DFT results

Task: estimate the PBEsol result for PtCuF6 in R-3.
Answer: E_f -1.39 eV atom⁻¹

Task: estimate the PET-OMAD-S (machine-learned potential) result for A15 AuZr3 in Pm-3n.
Answer: aggregate compressional wave velocity V_P 4.533 km s⁻¹, aggregate shear-wave velocity V_S 2.500 km s⁻¹ and Θ_D (elastic) 304.6 K

Q: What does PBEsol give for La2TmO4I in P4/mmm?
A: The total magnetic moment per atom is 0.25 μB/atom.

Q: What does PBEsol give for ZnAgPdHf in F-43m (remark: without LO-TO splitting)?
A: The highest-frequency Γ mode without LO–TO splitting is 159 cm-1.